crystal & space group & system & theory & remark & result \\
\hline
rutile titanium(IV) oxide & P4_2/mnm & Ga–Mg complex (Ga(Ti)–Mg(Ti)) & hybrid DFT (HSE06) & sensitive to the host's soft mode; Ga_Ti–Mg_Ti(0) may not be converged & metastable (1+/0) CTL above the VBM 0.11 eV; metastable donor ionization energy (1+/0) 3.27 eV; metastable acceptor ionization energy (0/1-) 0.44 eV; metastable (0/1-) CTL below the CBM 2.94 eV \\
Hf2ZrS6 (hafnium zirconium sulfide) & C2/m & - & r2SCAN+rVV10 & - & ionisation energy of the monolayer 6.74 eV; electron affinity of the monolayer 5.18 eV; layer thickness between outermost atomic planes 2.88 Å; strain ε of the layer when freed from the bulk 0.0 %; interlayer distance in the bulk crystal 6.01 Å; shortest interlayer contact distance d_min 3.75 Å \\
Ag1−xPtx (x = 0.746) & Fm-3m & configurationally random alloy & DFT (r2SCAN) & - & average first-neighbour Ag–Ag interatomic distance 2.79 Å; average nearest-neighbor distance d(Ag–Pt) 2.83 Å; average first-neighbour Pt–Pt interatomic distance 2.80 Å \\
BaZnBO3F & P-6 & K dopant on a Ba site (K(Ba)) & r2SCAN with HSE06 band edges & further charges may be stable & acceptor ionization energy (0/1-) 1.20 eV; (0/1-) CTL below the CBM 4.28 eV \\
Y2WO6 & P212121 & W on Y's site, site 4a at 0.02 0.1 0.47 & hybrid DFT (HSE06) & - & (3+/2+) CTL above the VBM 3.14 eV; (3+/2+) CTL below the CBM 1.85 eV; (2+/1+) CTL above the VBM 3.54 eV; (2+/1+) CTL below the CBM 1.44 eV; (1+/0) CTL above the VBM 3.93 eV; donor ionization energy (1+/0) 1.06 eV \\
CuMg2GaS4 (copper magnesium gallium sulfide) & I-42m & Cu vacancy (V(Cu)) & r2SCAN with HSE06 band edges & further charges may be stable & unpaired-spin count for q = 0 1; unpaired-spin count for q = -1 0.00 \\
SrMg2SbAs & P-3m1 & configurationally random alloy & hybrid DFT (HSE06) & - & E_c(k ≈ (0, 0.42, 0.38)) − E_VBM 1.89 eV \\
ZrS2 (zirconium disulphide) & R-3m & P dopant on a S site (P(S)), 6c site (0, 0, 0.38), most favorable growth conditions for this defect & r2SCAN+rVV10 with HSE06 band edges & - & formation energy (charge +1, Fermi level at VBM) 1.66 eV; formation energy (charge 0, Fermi level at VBM) 2.03 eV; formation energy (charge -1, Fermi level at VBM) 2.64 eV \\